Calculated properties

crystal	case	functional	remark	result
HNO3 → HONO + O (gas phase)	parent molecule: nitric acid	ωB97M-V//ωB97X-D3(BJ)	not checked against measurements	bond dissociation energy at 0 K 3.14 eV
gas-phase reaction SnF4 → SnF3 + F	-	PBE0-D3(BJ)	-	Sn-F distance to the leaving ligand in the reactant 1.879 Å; total Wiberg-Mayer bond order to the leaving ligand 0.66; relaxed force constant of the bond that breaks 444 N/m; Bader charge on the leaving ligand in the reactant -0.68 e; electronic dissociation energy to unrelaxed fragments 441 kJ/mol